Computed values

| Compound | Symmetry | System | Functional | Remark | Result | measured |
|---|---|---|---|---|---|---|
| In5P3Te3 | Pmm2 | - | Boltzmann equation in the hybrid HSE06 | k-mesh untested | ratio of the best direction's lattice thermal conductivity to the worst's at 300 K by the Boltzmann equation in HSE06 3.10; lattice thermal conductivity in HSE06 at 300 K in the worst direction 2.23 W/(m K); mean lattice thermal conductivity at 300 K by the Boltzmann equation in HSE06 4.08 W/(m K) | - |
| CuIn2AsS2 | Cm | - | r²SCAN+rVV10 | - | shear modulus 26 GPa; Young's modulus 70 GPa | - |
| Mg2Ge3O8 | C2/m | - | HSE | - | computed least direct gap 5.66 eV; computed band gap with spin-orbit coupling 5.37 eV; density 4.88 g/cm³; energy above competing phases 31 meV/atom | - |
| Bi3AlS6 | Cmc21 | - | HSE | - | computed band gap 2.22 eV | - |
| YRhGe2 | Cmcm | - | r²SCAN | - | ratio of the second-greatest to the greatest of the three principal plasma energies 0.90; share of sunlight that a flat surface absorbs 43 %; transmittance of daylight through a film 10 nm thick 35 %; plasmonic quality −ε1/ε2 at 800 nm 0.209; reflectance at 800 nm 58 %; contrast of the reflectance between polarisations at 800 nm 19 points | - |
| cubic AlP | - | - | r²SCAN+rVV10 | - | lattice thermal conductivity along a at 300 K by the Boltzmann equation in r2SCAN 105.68 W/(m K); lattice thermal conductivity along b at 300 K by the Boltzmann equation in r2SCAN 105.68 W/(m K); lattice thermal conductivity along c at 300 K by the Boltzmann equation in r2SCAN 105.68 W/(m K); free path beyond which half of the heat is carried at 300 K by the Boltzmann equation in r2SCAN 219.0 nm; mean lattice thermal conductivity with one isotope of each element at 300 K by the Boltzmann equation in r2SCAN 105.68 W/(m K); share of the heat-carrying phonons' scattering that is by four-phonon collisions at 300 K by the Boltzmann equation in r2SCAN 8.7 % | thermal conductivity 90 W/(m K) (zincblende, 298 K) |
| La10Sn4O3 | I4/mmm | - | Meep, on r²SCAN+rVV10 | - | wire-grid extinction ratio at 193 nm 10.8 dB; wire-grid transmittance at 193 nm 25 % | - |
| ScSbSe3 | P21/m | (001) surface | r²SCAN+D4 | - | surface energy 0.11 J/m² | - |
| In4SbP3 | P-43m | - | r²SCAN+rVV10 | - | lattice thermal conductivity along a at 300 K by the Boltzmann equation in r2SCAN 18.63 W/(m K); lattice thermal conductivity along b at 300 K by the Boltzmann equation in r2SCAN 18.63 W/(m K); lattice thermal conductivity along c at 300 K by the Boltzmann equation in r2SCAN 18.63 W/(m K); free path beyond which half of the heat is carried at 300 K by the Boltzmann equation in r2SCAN 284.0 nm; mean lattice thermal conductivity with one isotope of each element at 300 K by the Boltzmann equation in r2SCAN 18.71 W/(m K); share of the heat-carrying phonons' scattering that is by four-phonon collisions at 300 K by the Boltzmann equation in r2SCAN 17.3 % | - |
| Ba2La2MgTi3O12 | P1 | temperature: 300 | HSE | - | lattice thermal conductivity in its best direction at 300 K by the Boltzmann equation in HSE06 1.85 W/(m K); mean lattice thermal conductivity with one isotope of each element at 300 K by the Boltzmann equation in HSE06 1.66 W/(m K); share of the heat-carrying phonons' scattering that is by four-phonon collisions at 300 K by the Boltzmann equation in HSE06 14.9 %; free path beyond which half of the heat is carried at 300 K by the Boltzmann equation in HSE06 8.8 nm; lattice thermal conductivity along a at 300 K by the Boltzmann equation in HSE06 1.60 W/(m K); lattice thermal conductivity along b at 300 K by the Boltzmann equation in HSE06 1.54 W/(m K) | - |
| InSbSe3 | P21/m | - | AMSET without the carriers' screening of phonons (r²SCAN's bands fitted to HSE06's, with spin-orbit coupling) | - | mobility of electrons at 600 K by AMSET 54 cm²/(V s); peak power factor with electrons at 600 K by AMSET 6.3 μW/(cm K²); Seebeck coefficient with 10¹⁹ electrons per cm³ at 600 K by AMSET -251 μV/K; peak figure of merit with electrons at 600 K for an assumed lattice 0.31; mobility of electrons at 600 K by AMSET along the second-best axis 40 cm²/(V s); rate at which polar phonons scatter electrons in the pure crystal at 600 K 125.4 per ps | - |
| Hg4In5Te | R-3m | - | r²SCAN+rVV10 | - | energy of formation -0.09 eV per atom | - |
| TiV3 | P4/nmm | - | r²SCAN | - | energy of formation 0.01 eV per atom | - |
| Ru4Al3B2 | P4/mmm | - | r²SCAN | - | energy of formation -0.64 eV per atom | - |
| InO | Pm-3m | - | r²SCAN | - | root-mean-square Fermi velocity 5.08 10⁵ m/s; plasma frequency along a 5.99 eV; plasma frequency along b 5.99 eV; plasma frequency along c 5.99 eV | - |
| Y12Ni6In | Im-3 | - | r²SCAN | - | bulk modulus 60 GPa | - |